## wurtzite GaN (P63mc), Fe on Ga's site next to S on N's site, charge 0, spin 2, about Cs symmetry, nucleus: Ga with 4 N at 1.92 to 1.97 Å, 2.88 Å from the atom with the most spin, mean of 2 alike
hybrid DFT (HSE06) results
⁶⁹Ga quadrupole coupling constant: 5.14 MHz
ηQ: 0.17
net spin within the atom's Voronoi cell: 0.004 electrons
PAW-sphere s spin population of the atom: 0.001 electrons
integrated d spin density inside the atomic PAW sphere: 0.003 electrons

## monoclinic Ga2O3, interstitial H atom next to Li at the Ga position, charge +1, spin 1, on the Ga site with 4 O at a mean 1.84 Å, about Cs symmetry, nucleus: Ga with 4 O at 1.83 to 1.86 Å, 3.26 Å from the atom with the most spin, mean of 2 alike
DD-PBE0 on HSE06 geometries results
⁶⁹Ga quadrupole coupling constant: 17.7 MHz
net spin within the atom's Voronoi cell: -0.002 electrons